Calculated properties

GeC3 (P-4m2); DFT-PBE; E_f 0.8 eV per atom